DFT results

Q: What does r2SCAN give for hexagonal Ba$_{3}$Ir(CN)$_{3}$ (P6$_{3}$/m)?
A: The highest polar LO phonon frequency is 1763 cm^-1.

Task: estimate the r2SCAN result for baddeleyite (ZrO$_{2}$) (600 K).
Answer: cubic anharmonic force as a percentage of the harmonic force at classical thermal displacements 17, percent of heat-carrying phonon scattering due to four-phonon processes 8 and percentage contribution of tunneling to thermal conductivity 14